DFT results

When Fe substituting for Ni (site 2 of 3) in Ni3Ag3Sn2 (P-4m2, #115) (16.7% Fe doping) is calculated with DFT-PBE, the DOS within ~0.4 eV of EF is 0.589 states/eV per atom, the spin polarization near EF is -12.68 %, the cell spin magnetic moment is 2.339 μ_B and the largest local magnetic moment (spin contribution) is 2.349 μ_B.

We ran DFT (r2SCAN) on neutral Hf on the Ta site in HfTaCr4N6 (P3m1, #156) (48 atoms per supercell) (remark: not the ground state) and found that its DOS within ~0.4 eV of EF is 0.359 states/eV per atom, its spin polarization near EF is 23.63 %, its cell spin magnetic moment is 35.78 μ_B and its largest local magnetic moment (spin contribution) is 2.080 μ_B.

When TaSiC2 (P6_3mc, #186) is calculated with DFT-PBE, the DOS within ~0.4 eV of EF is 0.356 states/eV per atom.

We ran DFT (LDA) on N substituting for O (site 4 of 4) in Ru3IrO8 (P2/m, #10) (3.12% N doping) and found that its DOS within ~0.4 eV of EF is 0.553 states/eV per atom.